DFT results

| formula | system | functional | remark | result |
|---|---|---|---|---|
| amorphous InGaZnO4 (cooled at 270 K/ps) | O atom (bonded to 1 In and 2 Ga; 2.84 Å from the defect) at interstitial H (charge +1; as a hydroxyl; nearest metals Ga at 2.5 Å, Zn at 2.5 Å, Ga at 2.7 Å, Ga at 3.4 Å and In at 3.4 Å) | DFT-r2SCAN | not checked against measurements; a learned potential made the glass; without the cell's charged background, about 0.2 eV higher per unit of positive charge; with the core hole its sign may differ | ΔEB(O 1s, initial state) with respect to the pristine-film O average 0.42 eV; change in the atom's initial-state O 1s binding energy on introducing the defect 0.15 eV |
| amorphous multicomponent oxide with In, Ga and Zn cations in a mole ratio of 2:2:1 | O atom (bonded to 2 In and 1 Ga; 2.90 Å from the defect) at interstitial H (charge -1; as a hydroxyl; nearest metals In at 2.6 Å, Ga at 2.7 Å, In at 2.8 Å, In at 2.9 Å and In at 2.9 Å) | DFT-r2SCAN | not checked against measurements; a learned potential made the glass; the structure isn't a minimum in HSE06; metals trap two of the electrons, and in HSE06 such forms are almost never as stable as charge +1; includes a lasting rearrangement of the glass; without the cell's charged background, about 0.2 eV higher per unit of positive charge; with the core hole its sign may differ | ΔEB(O 1s, initial state) with respect to the pristine-film O average -0.08 eV; change in the atom's initial-state O 1s binding energy on introducing the defect -0.08 eV |
| amorphous multicomponent oxide with In, Ga and Zn cations in a mole ratio of 4:1:1 | O atom (bonded to 3 In and 1 Zn; 2.82 Å from the defect) at an O vacancy holding one H (charge -1; as H on metal; the missing O was bonded to 1 In and 2 Ga; nearest metals Zn at 1.7 Å, In at 1.8 Å, In at 2.3 Å, In at 2.4 Å and Ga at 3.5 Å) | DFT-r2SCAN | not checked against measurements; a learned potential made the glass; metals trap two of the electrons, and in HSE06 such forms are almost never as stable as charge +1; without the cell's charged background, about 0.2 eV higher per unit of positive charge; with the core hole its sign may differ | ΔEB(O 1s, initial state) with respect to the pristine-film O average 0.20 eV; change in the atom's initial-state O 1s binding energy on introducing the defect 0.17 eV |
| amorphous In2O3 | O atom (bonded to 3 In; 3.60 Å from the defect) at an O vacancy holding two H (charge 0; as two H on metals; the missing O was bonded to 4 In; nearest metals In at 2.1 Å, In at 2.4 Å, In at 2.7 Å, In at 2.8 Å and In at 3.5 Å) | DFT-r2SCAN | not checked against measurements; a learned potential made the glass; includes a lasting rearrangement of the glass; with the core hole its sign may differ | ΔEB(O 1s, initial state) with respect to the pristine-film O average -0.17 eV; change in the atom's initial-state O 1s binding energy on introducing the defect 0.18 eV |
| indium zinc oxide (amorphous, 1 In per 3 Zn) | O atom (bonded to 1 In and 3 Zn; 3.23 Å from the defect) at interstitial H (charge -1; as H on metal; nearest metals Zn at 1.7 Å, Zn at 1.7 Å, Zn at 2.9 Å, In at 2.9 Å and Zn at 3.1 Å) | DFT-r2SCAN | not checked against measurements; a learned potential made the glass; usually not the lowest form at this charge; without the cell's charged background, about 0.2 eV higher per unit of positive charge; with the core hole its sign may differ | ΔEB(O 1s, initial state) with respect to the pristine-film O average -0.56 eV; change in the atom's initial-state O 1s binding energy on introducing the defect -0.03 eV |
| indium gallium oxide (amorphous, 1 In per 1 Ga) | O atom (bonded to 3 In; to 3 In and 1 Ga without the defect; 3.00 Å from the defect) at an O vacancy (charge +2; the missing O was bonded to 2 In and 1 Ga; nearest metals Ga at 2.5 Å, In at 2.5 Å, In at 2.6 Å, Ga at 2.7 Å and In at 3.4 Å) | DFT-r2SCAN | not checked against measurements; a learned potential made the glass; without the cell's charged background, about 0.2 eV higher per unit of positive charge; with the core hole its sign may differ | ΔEB(O 1s, initial state) with respect to the pristine-film O average -0.22 eV; change in the atom's initial-state O 1s binding energy on introducing the defect -0.27 eV |
| amorphous multicomponent oxide with In, Ga and Zn cations in a mole ratio of 2:3:1 | O atom (bonded to 2 In and 2 Ga; 2.71 Å from the defect) at an O vacancy (charge +2; the missing O was bonded to 1 In and 2 Ga; nearest metals In at 2.2 Å, Ga at 2.2 Å, Ga at 2.3 Å, In at 3.4 Å and Zn at 3.4 Å) | DFT-r2SCAN | not checked against measurements; a learned potential made the glass; without the cell's charged background, about 0.2 eV higher per unit of positive charge; with the core hole its sign may differ | ΔEB(O 1s, initial state) with respect to the pristine-film O average 0.20 eV; change in the atom's initial-state O 1s binding energy on introducing the defect 0.18 eV |
| indium gallium oxide (amorphous, 3 In per 1 Ga) | O atom (bonded to 3 In; 3.42 Å from the defect) at an O vacancy (charge 0; the missing O was bonded to 1 In and 2 Ga; nearest metals Ga at 1.6 Å, Ga at 1.9 Å, In at 2.0 Å, Ga at 3.2 Å and In at 3.2 Å) | DFT-r2SCAN | not checked against measurements; a learned potential made the glass; with the core hole its sign may differ | ΔEB(O 1s, initial state) with respect to the pristine-film O average -0.62 eV; change in the atom's initial-state O 1s binding energy on introducing the defect -0.14 eV |
| indium zinc oxide (amorphous, 1 In per 2 Zn) | O atom (bonded to 2 In and 2 Zn; 3.41 Å from the defect) at an O vacancy holding two H (charge +2; as one H on metal and a hydroxyl; the missing O was bonded to 2 In and 2 Zn; nearest metals Zn at 1.9 Å, In at 2.0 Å, In at 2.3 Å, Zn at 3.0 Å and Zn at 3.5 Å) | DFT-r2SCAN | not checked against measurements; a learned potential made the glass; without the cell's charged background, about 0.2 eV higher per unit of positive charge; with the core hole its sign may differ | ΔEB(O 1s, initial state) with respect to the pristine-film O average -0.40 eV; change in the atom's initial-state O 1s binding energy on introducing the defect -0.10 eV |
| amorphous In-Zn oxide (In:Zn = 1:5) | O atom (bonded to 2 In and 1 Zn; 3.14 Å from the defect) at an O vacancy holding two H (charge +2; as one H on metal and a hydroxyl; the missing O was bonded to 3 In; nearest metals In at 2.1 Å, In at 2.2 Å, In at 2.9 Å, Zn at 3.5 Å and In at 3.6 Å) | DFT-r2SCAN | not checked against measurements; a learned potential made the glass; without the cell's charged background, about 0.2 eV higher per unit of positive charge; with the core hole its sign may differ | ΔEB(O 1s, initial state) with respect to the pristine-film O average 0.06 eV; change in the atom's initial-state O 1s binding energy on introducing the defect 0.39 eV |
| amorphous In-Ga-Zn oxide (In:Ga:Zn = 4:2:3) | O atom (bonded to 1 In and 3 Zn; 3.90 Å from the defect) at an O vacancy (charge +2; the missing O was bonded to 3 In and 1 Ga; nearest metals In at 2.0 Å, In at 2.4 Å, In at 2.7 Å, Ga at 2.9 Å and In at 3.2 Å) | DFT-r2SCAN | not checked against measurements; a learned potential made the glass; without the cell's charged background, about 0.2 eV higher per unit of positive charge; with the core hole its sign may differ | ΔEB(O 1s, initial state) with respect to the pristine-film O average 0.17 eV; change in the atom's initial-state O 1s binding energy on introducing the defect 0.11 eV |
| amorphous multicomponent oxide with In, Ga and Zn cations in a mole ratio of 1:3:2 | O atom (bonded to 3 Ga; 2.78 Å from the defect) at an O vacancy holding one H (charge -1; as H on metal; the missing O was bonded to 3 Ga; nearest metals Ga at 1.6 Å, Ga at 1.8 Å, Ga at 2.1 Å, Ga at 3.4 Å and Ga at 3.6 Å) | DFT-r2SCAN | not checked against measurements; a learned potential made the glass; metals trap two of the electrons, and in HSE06 such forms are almost never as stable as charge +1; without the cell's charged background, about 0.2 eV higher per unit of positive charge; with the core hole its sign may differ | ΔEB(O 1s, initial state) with respect to the pristine-film O average -0.24 eV; change in the atom's initial-state O 1s binding energy on introducing the defect -0.17 eV |
| amorphous multicomponent oxide with In, Ga and Zn cations in a mole ratio of 3:2:1 | O atom (bonded to 2 In and 1 Ga; 2.91 Å from the defect) at an O vacancy holding one H (charge +1; as H on metal; the missing O was bonded to 2 In, 1 Ga and 1 Zn; nearest metals Ga at 1.9 Å, Zn at 2.5 Å, In at 2.7 Å, In at 3.1 Å and In at 3.6 Å) | DFT-r2SCAN | not checked against measurements; a learned potential made the glass; without the cell's charged background, about 0.2 eV higher per unit of positive charge; with the core hole its sign may differ | ΔEB(O 1s, initial state) with respect to the pristine-film O average 0.33 eV; change in the atom's initial-state O 1s binding energy on introducing the defect -0.02 eV |
| amorphous Ga-Zn oxide (Ga:Zn = 2:1) | O atom (bonded to 2 Ga and 1 Zn; 2.84 Å from the defect) at an O vacancy holding one H (charge +1; as H on metal; the missing O was bonded to 3 Ga; nearest metals Ga at 1.8 Å, Ga at 2.0 Å, Ga at 2.3 Å, Zn at 3.2 Å and Ga at 3.3 Å) | DFT-r2SCAN | not checked against measurements; a learned potential made the glass; without the cell's charged background, about 0.2 eV higher per unit of positive charge; with the core hole its sign may differ | ΔEB(O 1s, initial state) with respect to the pristine-film O average -0.07 eV; change in the atom's initial-state O 1s binding energy on introducing the defect 0.00 eV |
| amorphous multicomponent oxide with In, Ga and Zn cations in a mole ratio of 3:1:1 | interstitial H (charge +1) | DFT-r2SCAN | not checked against measurements; a learned potential made the glass; without the cell's charged background, about 0.2 eV higher per unit of positive charge; with the core hole its sign may differ; some sites include a lasting rearrangement of the glass | site-averaged initial-state chemical shift of the O 1s binding energy (mean for O up to 4 Å from the defect, OH groups excluded, relative to their own defect-free values, 16 defect sites) 0.11 eV; initial-state O 1s binding energy shift (averaged over non-hydroxyl O within 4 Å of the defect, relative to the same atoms in the defect-free structure, minimum of 16 sites) 0.04 eV; ΔBE(O 1s) (initial state, with defect minus without for the same atoms, mean over non-OH O at r ≤ 4 Å from the defect, max over 16 sites) 0.17 eV |
| amorphous multicomponent oxide with In, Ga and Zn cations in a mole ratio of 1:1:4 | O atom (of a hydroxyl; neighbours Zn at 2.01 Å (which has 4 O), Zn at 2.12 Å (4 O), In at 2.14 Å (5 O); H at 1.011 Å; 1.01 Å from the defect) at interstitial H (charge +1; as a hydroxyl; nearest metals Zn at 2.3 Å, Zn at 2.4 Å, Zn at 2.4 Å, In at 2.5 Å and Zn at 2.6 Å) | DFT-r2SCAN | not checked against measurements; a learned potential made the glass; includes a lasting rearrangement of the glass; without the cell's charged background, about 0.2 eV higher per unit of positive charge; with the core hole its sign may differ | ΔEB(O 1s, initial state) with respect to the pristine-film O average 0.94 eV; change in the atom's initial-state O 1s binding energy on introducing the defect 1.03 eV |
| amorphous multicomponent oxide with In, Ga and Zn cations in a mole ratio of 2:1:1 | O atom (neighbours Zn at 1.89 Å (which has 5 O), Zn at 2.06 Å (5 O), In at 2.14 Å (5 O), In at 2.47 Å (5 O); 2.85 Å from the defect) at interstitial H (charge -1; as H on metal; nearest metals In at 1.8 Å, In at 1.9 Å, Ga at 2.8 Å, In at 3.4 Å and Ga at 3.5 Å) | DFT-r2SCAN | not checked against measurements; a learned potential made the glass; usually not the lowest form at this charge; without the cell's charged background, about 0.2 eV higher per unit of positive charge; with the core hole its sign may differ | ΔEB(O 1s, initial state) with respect to the pristine-film O average -0.69 eV; change in the atom's initial-state O 1s binding energy on introducing the defect -0.47 eV |
| amorphous multicomponent oxide with In, Ga and Zn cations in a mole ratio of 3:1:2 | O atom (bonded to 2 In and 1 Zn; 2.72 Å from the defect) at an O vacancy holding two H (charge 0; as two H on metals; the missing O was bonded to 2 In, 1 Ga and 1 Zn; nearest metals In at 2.1 Å, In at 2.1 Å, Ga at 2.3 Å, Zn at 2.8 Å and Ga at 3.3 Å) | DFT-r2SCAN | not checked against measurements; a learned potential made the glass; includes a lasting rearrangement of the glass; with the core hole its sign may differ | ΔEB(O 1s, initial state) with respect to the pristine-film O average -0.45 eV; change in the atom's initial-state O 1s binding energy on introducing the defect 0.22 eV |
| amorphous Ga-Zn oxide (Ga:Zn = 5:1) | O atom (bonded to 3 Ga; 2.60 Å from the defect) at an O vacancy holding one H (charge -1; as H on metal; the missing O was bonded to 2 Ga and 2 Zn; nearest metals Ga at 1.4 Å, Ga at 1.7 Å, Ga at 2.1 Å, Ga at 3.0 Å and Ga at 3.6 Å) | DFT-r2SCAN | not checked against measurements; a learned potential made the glass; metals trap two of the electrons, and in HSE06 such forms are almost never as stable as charge +1; without the cell's charged background, about 0.2 eV higher per unit of positive charge; with the core hole its sign may differ | ΔEB(O 1s, initial state) with respect to the pristine-film O average -0.25 eV; change in the atom's initial-state O 1s binding energy on introducing the defect -0.04 eV |
| indium zinc oxide (amorphous, 5 In per 1 Zn) | O atom (bonded to 2 In and 2 Zn; 3.79 Å from the defect) at an O vacancy (charge 0; the missing O was bonded to 3 In and 1 Zn; nearest metals In at 1.8 Å, Zn at 2.4 Å, In at 2.6 Å, In at 2.7 Å and In at 3.0 Å) | DFT-r2SCAN | not checked against measurements; a learned potential made the glass; it may ionize in a larger cell; with the core hole its sign may differ | ΔEB(O 1s, initial state) with respect to the pristine-film O average 0.35 eV; change in the atom's initial-state O 1s binding energy on introducing the defect 0.03 eV |
| amorphous multicomponent oxide with In, Ga and Zn cations in a mole ratio of 2:1:2 | O atom (bonded to 3 In; 3.78 Å from the defect) at interstitial H (charge +1; as a hydroxyl; nearest metals In at 2.6 Å, In at 2.7 Å, Zn at 2.7 Å, Zn at 2.8 Å and Zn at 3.0 Å) | DFT-r2SCAN | not checked against measurements; a learned potential made the glass; without the cell's charged background, about 0.2 eV higher per unit of positive charge; with the core hole its sign may differ | ΔEB(O 1s, initial state) with respect to the pristine-film O average -0.16 eV; change in the atom's initial-state O 1s binding energy on introducing the defect 0.00 eV |